First-principles data

We ran HSE06 ΔSCF on r2SCAN+rVV10 geometries on a Br atom (in Br2Sb; bonded to Sb; one of 2 alike) of the adsorbed product of the step O-H* + SbBr3 → O-SbBr2* + HBr on low-cristobalite SiO2 (101) facet terminated by single silanols at 4.9/nm² (at a coverage of 0.61/nm²) (remark: its lab check passed, but had no case like this; the product may have lower forms; less sure, as electrons probably drifted into a level that the hole pulls down) and found that its Br 3d5/2 BE (vs. E_vac of the adsorbate-free surface, one-point calibration to experiment) is 74.91 eV.

We ran r2SCAN ΔSCF on r2SCAN+rVV10 geometries on a Br atom (bonded to 3 W of the surface; one of 2 alike) of reacted TiBr4 (split into Br2Ti (on W) and 2 × Br (on W)) on bare W(110) slab (at a coverage of 0.88/nm²) (remark: its lab check passed, but had no case like this; other products may be lower) and found that its Br 3d5/2 binding energy (referenced to the Fermi level, calibrated to one measured line) is 69.93 eV.

When a Br atom (bonded to 2 La of the surface; accepting 2 H bonds from O) of reacted HBr (split into Br (on La) and H (on O)) on hydroxylated hexagonal La2O3(0001), with 10.0 OH per nm² (coverage 0.83 per nm²) is calculated with HSE06 ΔSCF on r2SCAN+rVV10 geometries (remark: its lab check passed, but had no case like this; one of several forms of this termination; the surface is metastable, as it has a lower form; other products may be lower; a little less sure, as it converged slowly), the Br 3d5/2 BE (vs. E_vac of the adsorbate-free surface, one-point calibration to experiment) is 72.13 eV.

We ran r2SCAN ΔSCF on r2SCAN+rVV10 geometries on a Br atom (bonded to Hf; one of 2 alike) of intact adsorbed HfBr4 on hydroxylated monoclinic ZrO2(-111), with 4.5 bridging OH per nm² (coverage 0.75 per nm²) (remark: its lab check passed, but had no case like this; a bond of the surface opens) and found that its Br 3d5/2 BE (vs. E_vac of the adsorbate-free surface, one-point calibration to experiment) is 73.16 eV.